Computed values

[PBEsol on r2SCAN+rVV10 geometries] anatase TiO₂ supercell of 8 formula units with 2 La and 1 W substituting for Ti, lowest arrangement found, stress-free, space group P1, the ideal anatase cell's axes a ≤ b (remark: not checked against measurements; the anatase cell is probably only metastable; the anatase cell is partly reconstructed): mean Born effective charge Z*_aa of W = 8.44 e, average Born dynamical charge of W along b = 6.29 e, site-averaged BEC of W along c = 6.22 e, average Born dynamical charge of O along b = -2.50 e